Computed values

According to PBEsol, cubic Mg1 N1 Y3 (space group Pm3̄m) (using the MgSc₃N cell parameters) has a density of states within about 0.2 eV of the Fermi level of 0.780 states/eV per atom. At the vdW-DF3-opt1 level, Y2AlSi2 (space group Immm) shows a density of states within about 0.2 eV of the Fermi level of 0.493 states/eV per atom. At the r2SCAN level, hexagonal ordered Mg₀.₅Cd₁.₅Pd (space group P6/mmm) shows a density of states within about 0.2 eV of the Fermi level of 0.377 states/eV per atom. At the r2SCAN level, tetragonal Ge1 Nb1 Ni1 (space group P4/nmm) shows a density of states within about 0.2 eV of the Fermi level of 0.812 states/eV per atom, a Drude plasma energy (mean over directions) of 3.740 eV, a Drude plasma energy (in the basal plane) of 3.059 eV, a Drude plasma energy (along c) of 4.821 eV, a resistivity times mean free path, ρλ (mean over directions) of 11.99 10⁻¹⁶ Ω m² and a resistivity times mean free path, ρλ (in the basal plane) of 17.14 10⁻¹⁶ Ω m². According to LDA (VWN), ZnAg6Al (space group P-6m2) has a density of states within about 0.2 eV of the Fermi level of 0.320 states/eV per atom. According to HSEsol, Sr2CuZn (space group R3m) (+2.4% uniaxial strain along [11-20]) has a density of states within about 0.2 eV of the Fermi level of 0.584 states/eV per atom and a mean Fermi velocity of 5.829 10⁵ m/s. According to SG4, trigonal Al3 Cu1 Y2 (space group P3m1) has a density of states within about 0.2 eV of the Fermi level of 0.491 states/eV per atom. At the LDA level, orthorhombic Bi1 Ga1 In4 P4 (space group Imm2) shows a density of states within about 0.2 eV of the Fermi level of 0.074 states/eV per atom.